First-principles data

| compound | space group | functional | remark | result |
|---|---|---|---|---|
| Cr2TiCN2 | P3m1, trigonal | HSE06 hybrid DFT | doubtful | Voigt–Reuss–Hill shear modulus 202.7 GPa; Young's modulus (Voigt–Reuss–Hill average) 497.3 GPa; stiffness matrix element C11 545.2 GPa; stiffness matrix element C12 194.0 GPa; stiffness matrix element C13 97.68 GPa; stiffness matrix element C33 892.1 GPa |
| Ir5Co | P4/mmm | PET-OMat-S (machine-learned potential) | - | Voigt–Reuss–Hill shear modulus 195.8 GPa; Young's modulus (Voigt–Reuss–Hill average) 482.4 GPa; stiffness matrix element C11 593.1 GPa; stiffness matrix element C12 117.9 GPa; stiffness matrix element C13 198.8 GPa; stiffness matrix element C33 482.6 GPa |
| In4GaAs5 | I-4 | PET-OMat-S (machine-learned potential) | - | Voigt–Reuss–Hill shear modulus 27.07 GPa; Young's modulus (Voigt–Reuss–Hill average) 68.85 GPa; stiffness matrix element C11 80.23 GPa; stiffness matrix element C12 31.84 GPa; stiffness matrix element C13 38.38 GPa; stiffness matrix element C33 74.99 GPa |
| BiAgCa | F-43m, cubic | PET-OMat-S (machine-learned potential) | - | Voigt–Reuss–Hill shear modulus 22.16 GPa; Young's modulus (Voigt–Reuss–Hill average) 57.11 GPa; stiffness matrix element C11 66.30 GPa; stiffness matrix element C12 34.42 GPa; stiffness matrix element C44 27.63 GPa; Poisson's ratio (Voigt–Reuss–Hill average) 0.289 |
| PbZr3Ca4O12 | Im-3m, cubic | DFT (PBEsol) | - | Voigt–Reuss–Hill shear modulus 76.27 GPa; Young's modulus (Voigt–Reuss–Hill average) 197.1 GPa; stiffness matrix element C11 320.8 GPa; stiffness matrix element C12 76.57 GPa; stiffness matrix element C44 55.12 GPa |
| TaNbSi | Fmmm | PET-OMAD-S (machine-learned potential) | - | Voigt–Reuss–Hill shear modulus 74.08 GPa; Young's modulus (Voigt–Reuss–Hill average) 194.3 GPa; Poisson's ratio (Voigt–Reuss–Hill average) 0.311; vL (polycrystal) 5.075 km s⁻¹; transverse wave speed cT in a polycrystalline solid 2.656 km s⁻¹; ΘD (elastic) 351.7 K |
| Ag2PtPd | P4/mmm | MACE-MPA-0 (machine-learned potential) | - | Voigt–Reuss–Hill shear modulus 41.16 GPa; Young's modulus (Voigt–Reuss–Hill average) 111.0 GPa; stiffness matrix element C11 210.8 GPa; stiffness matrix element C12 53.67 GPa; stiffness matrix element C13 102.8 GPa; stiffness matrix element C33 154.8 GPa |
| ZnTi2Ge3 | Amm2, orthorhombic | PET-OMAD-S (machine-learned potential) | - | Voigt–Reuss–Hill shear modulus 74.85 GPa; Young's modulus (Voigt–Reuss–Hill average) 184.5 GPa; Poisson's ratio (Voigt–Reuss–Hill average) 0.233; vL (polycrystal) 5.602 km s⁻¹; transverse wave speed cT in a polycrystalline solid 3.307 km s⁻¹; ΘD (elastic) 439.2 K |